TiN(001)/monoclinic HfO2(010)/TiN(001) capacitor with excess oxygen (3.7 atoms/nm²), Ti on Hf's site (3.2 Å into the monoclinic HfO2(010) from the electrode's outer plane; nearest its centre are Ti at 0.0 Å, O at 1.8 Å and O at 1.9 Å) in a stack | PBEsol on r2SCAN geometries (remark: atoms' shifts narrowly missed their lab check; one small model of the interface) | defect-induced initial-state ΔEB(O 1s) for one atom at a distance of 3.5 Å from the defect center -0.04 eV | defect-induced initial-state ΔEB(Ti 2p) for one atom at a distance of 3.6 Å from the defect center 0.04 eV | defect-induced initial-state O 1s binding-energy shift averaged over 2 atoms 3.6 Å from the defect center 0.03 eV
SiO2/GaN stack with interfaces on the polar GaN faces, O vacancy (charge +2; 4.4 Å into the amorphous SiO2 from the interface at the Ga face (0001) of GaN; nearest its centre are O at 0.2 Å, Si at 1.5 Å and Si at 1.8 Å) in a stack | PBEsol on HSE06 geometries (remark: atoms' shifts narrowly missed their lab check; one small model of the interface; includes a wider rearrangement of the stack; atoms move off their sites; the defect has rebonded away from its first site) | initial-state ΔBE(O 1s) due to the defect (single atom, 3rd highest ΔBE of 3 site types 2.8 Å from defect center) 0.63 eV | defect-induced ΔEB(O 1s) (initial state, one atom 2.8 Å from the defect center, 2nd highest of 3 distinct values there) 0.85 eV | defect-induced O 1s core-level binding energy shift (initial-state approximation, single atom at 2.8 Å from the defect centre, highest-valued of 3 groups there) 2.38 eV | defect-induced initial-state ΔEB(O 1s) for one atom at a distance of 3.3 Å from the defect center 0.61 eV | initial-state Si 2p BE shift due to the defect for the atom with the lower of 2 distinct values 3.6 Å from its center 0.37 eV | initial-state Si 2p core-electron binding energy shift (ΔCEBE) induced by the defect on one atom lying 3.6 Å from its centre, the higher in value of 2 classes at that radius 0.95 eV
non-crystalline HfO2 layer over a non-crystalline SiO2 underlayer, O vacancy (charge +2; 5.5 Å into the amorphous HfO2 from the interface; nearest its centre are O at 2.1 Å, Hf at 2.2 Å and Hf at 2.3 Å) in a stack | PBEsol on HSE06 geometries (remark: atoms' shifts narrowly missed their lab check; one small model of the interface) | defect-induced initial-state ΔEB(O 1s) for one atom at a distance of 2.1 Å from the defect center 0.58 eV | defect-induced initial-state ΔEB(Hf 4f) for one atom at a distance of 2.2 Å from the defect center 0.58 eV | defect-induced initial-state ΔEB(Hf 4f) for one atom at a distance of 2.3 Å from the defect center 0.50 eV | defect-induced initial-state ΔEB(O 1s) for one atom at a distance of 2.4 Å from the defect center 0.51 eV | defect-induced initial-state ΔEB(Hf 4f) for one atom at a distance of 2.5 Å from the defect center 0.18 eV | defect-induced initial-state ΔEB(O 1s) for one atom at a distance of 2.5 Å from the defect center 0.60 eV
model structure 2 for the SiO2-on-Si(001) system, regular Si-Si bond with added Cl (charge +1; 1.5 Å into the Si from the interface; nearest its centre are Si at 0.9 Å, Cl at 2.0 Å and Si at 2.0 Å) in a stack | PBEsol on HSE06 geometries (remark: atoms' shifts narrowly missed their lab check; one small model of the interface; the named bond stays whole, and another breaks) | defect-induced initial-state ΔEB(O 1s) for one atom at a distance of 4.0 Å from the defect center 0.42 eV | defect-induced initial-state ΔEB(O 1s) for one atom at a distance of 4.3 Å from the defect center 0.47 eV | defect-induced initial-state ΔEB(Si 2p) for one atom at a distance of 4.5 Å from the defect center 0.32 eV | defect-induced initial-state ΔEB(Si 2p) for one atom at a distance of 4.8 Å from the defect center 0.29 eV | defect-induced initial-state O 1s binding-energy shift averaged over 2 atoms 5.0 Å from the defect center 0.30 eV | defect-induced initial-state ΔEB(Si 2p) for one atom at a distance of 5.1 Å from the defect center 0.22 eV
non-crystalline Al2O3 layer over a non-crystalline In3GaZn2O8 underlayer, O vacancy (charge 0; 0.1 Å into the amorphous In3GaZn2O8 from the interface; nearest its centre are In at 1.6 Å, Ga at 1.8 Å and Al at 2.1 Å) in a stack | PBEsol on HSE06 geometries (remark: atoms' shifts narrowly missed their lab check; one small model of the interface; not converged with the cell's size) | initial-state ΔBE(O 1s) due to the defect (single atom, 3rd highest ΔBE of 3 site types 2.9 Å from defect center) -0.08 eV | defect-induced ΔEB(O 1s) (initial state, one atom 2.9 Å from the defect center, 2nd highest of 3 distinct values there) 0.00 eV | defect-induced O 1s core-level binding energy shift (initial-state approximation, single atom at 2.9 Å from the defect centre, highest-valued of 3 groups there) 0.36 eV | initial-state O 1s BE shift due to the defect for the atom with the lower of 2 distinct values 3.0 Å from its center -0.05 eV | initial-state O 1s core-electron binding energy shift (ΔCEBE) induced by the defect on one atom lying 3.0 Å from its centre, the higher in value of 2 classes at that radius 0.03 eV | defect-induced initial-state ΔEB(Al 2p) for one atom at a distance of 3.3 Å from the defect center -0.07 eV
TiN(111)/orthorhombic Hf0.5Zr0.5O2/TiN(111) stack with 5.6 additional O atoms per nm², Al on N's site (in the electrode's outer plane that the polarization points towards; nearest its centre are Al at 0.0 Å, O at 1.9 Å and N at 1.9 Å) in a stack | PBEsol on r2SCAN geometries (remark: atoms' shifts narrowly missed their lab check; one small model of the interface; the oxide has a head-to-head domain wall; includes a wider rearrangement of the stack; atoms move off their sites) | defect-induced initial-state ΔEB(O 1s) for one atom at a distance of 1.9 Å from the defect center 0.10 eV | defect-induced initial-state ΔEB(N 1s) for one atom at a distance of 1.9 Å from the defect center -0.26 eV | defect-induced initial-state ΔEB(N 1s) for one atom at a distance of 2.0 Å from the defect center -0.18 eV | defect-induced initial-state ΔEB(O 1s) for one atom at a distance of 2.1 Å from the defect center 0.48 eV | defect-induced initial-state ΔEB(O 1s) for one atom at a distance of 2.7 Å from the defect center -0.25 eV | initial-state Ti 2p BE shift due to the defect for the atom with the lower of 2 distinct values 2.8 Å from its center -0.41 eV
model 4 of SiO2 on polar 4H-SiC surfaces, C dangling bond (backed by three C, a C on a Si site of the top layer) with added Cl (charge 0; at the interface at the Si face (0001) of 4H-SiC; nearest its centre are Cl at 0.9 Å, C at 0.9 Å and C at 2.0 Å) in a stack | PBEsol on HSE06 geometries (remark: atoms' shifts narrowly missed their lab check; one small model of the interface) | defect-induced initial-state O 1s binding-energy shift averaged over 2 atoms 3.2 Å from the defect center -0.06 eV | defect-induced initial-state ΔEB(O 1s) for one atom at a distance of 3.6 Å from the defect center -0.04 eV | initial-state contribution to the defect-induced Si 2p binding-energy shift ΔEB, averaged over 2 atoms 3.7 Å from the defect center (algebraically lower of 2 distinct shifts at that distance) 0.03 eV | initial-state Si 2p core-electron binding energy shift (ΔCEBE) induced by the defect on one atom lying 3.7 Å from its centre, the higher in value of 2 classes at that radius 0.09 eV | defect-induced initial-state ΔEB(O 1s) for one atom at a distance of 3.7 Å from the defect center -0.01 eV | defect-induced initial-state ΔEB(C 1s) for one atom at a distance of 3.9 Å from the defect center 0.05 eV
HfO2/SiO2/Si(001), O vacancy (charge 0; 1.3 Å into the amorphous SiO2 from the Si/SiO2 interface at the channel's lower face; nearest its centre are Si at 1.5 Å, Si at 1.5 Å and O at 2.5 Å) in a stack | PBEsol on HSE06 geometries (remark: atoms' shifts narrowly missed their lab check; one small model of the interface) | defect-induced initial-state ΔEB(O 1s) for one atom at a distance of 3.4 Å from the defect center 0.04 eV | defect-induced initial-state ΔEB(Si 2p) for one atom at a distance of 3.4 Å from the defect center 0.13 eV | defect-induced initial-state ΔEB(Si 2p) for one atom at a distance of 3.5 Å from the defect center 0.11 eV | defect-induced initial-state ΔEB(Si 2p) for one atom at a distance of 3.6 Å from the defect center -0.02 eV | defect-induced initial-state ΔEB(O 1s) for one atom at a distance of 3.8 Å from the defect center 0.01 eV | defect-induced initial-state ΔEB(Si 2p) for one atom at a distance of 4.0 Å from the defect center 0.03 eV
HfO2/SiO2 on s-Si0.75Ge0.25(001) (pseudomorphic to Si), Si dangling bond (backed by two Si and one Ge) (charge -1; 0.1 Å into the Si0.75Ge0.25 from the Si0.75Ge0.25/SiO2 interface at the channel's upper face; nearest its centre are Si at 0.0 Å, Si at 2.4 Å and Si at 2.4 Å) in a stack | PBEsol on HSE06 geometries (remark: atoms' shifts narrowly missed their lab check; one small model of the interface; the alloy is an ordered stand-in) | initial-state O 1s BE shift due to the defect for the atom with the lower of 2 distinct values 4.3 Å from its center -0.28 eV | initial-state O 1s core-electron binding energy shift (ΔCEBE) induced by the defect on one atom lying 4.3 Å from its centre, the higher in value of 2 classes at that radius -0.20 eV | defect-induced initial-state Si 2p binding-energy shift averaged over 2 atoms 4.3 Å from the defect center -0.27 eV